First-principles data

crystal & system & method & remark & quadrupole coupling C_Q of ¹⁷O [MHz] \\
\hline
InGaZnO$_4$ (amorphous) & O atom (bonded to 1 In, 1 Ga and 2 Zn; 2.91 Å from the defect) at an O vacancy holding one H (charge +1; as H on metal; the missing O was bonded to 1 Ga and 2 Zn; nearest metals Zn at 1.8 Å, Zn at 2.6 Å, Ga at 3.5 Å, Zn at 3.6 Å and Zn at 3.6 Å) & HSE06 on r2SCAN geometries & such values missed their lab check; a learned potential made the glass; includes a lasting rearrangement of the glass & -3.26 \\